Tl2Au2Se3S (Amm2); revTPSS; density of states within about 0.2 eV of the Fermi level 0.069 states/eV per atom
ordered Zr<sub>0.5</sub>Hf<sub>0.5</sub>N (P-6m2); BLYP; density of states within about 0.2 eV of the Fermi level 0.260 states/eV per atom
WCoPt (Imm2), +2% uniaxial strain along [010], other dimensions held; r²SCAN; density of states within about 0.2 eV of the Fermi level 0.731 states/eV per atom; mean Fermi velocity 4.304 10⁵ m/s; energy relative to the unstrained cell 6.788 meV/atom; uniaxial stress, positive in tension 7.833 GPa
ScZnAg2 (P4mm); GGA-PBEsol; density of states within about 0.2 eV of the Fermi level 0.661 states/eV per atom; mean Fermi velocity 3.854 10⁵ m/s; shear modulus (Hill average) 31.07 GPa; Young's modulus (Hill average) 84.38 GPa; elastic constant C11 110.0 GPa; elastic constant C12 95.64 GPa